First-principles data

[r²SCAN+U+rVV10] CaMn3Cl8 (R-3m): minimum manganese–chlorine bond distance d_min = 2.55 Å, minimum calcium–chlorine bond distance d_min = 2.70 Å
[r²SCAN+rVV10] CaLaRh (R-3m): minimum lanthanum–rhodium bond distance d_min = 2.73 Å, minimum calcium–rhodium bond distance d_min = 2.93 Å
[r²SCAN] LaCuPb (P63/mmc): minimum copper–lead bond distance d_min = 2.68 Å, minimum lanthanum–copper bond distance d_min = 3.39 Å
[r²SCAN+rVV10] TiTa2S6 (C2/m): minimum tantalum–sulfur bond distance d_min = 2.42 Å, minimum titanium–sulfur bond distance d_min = 2.44 Å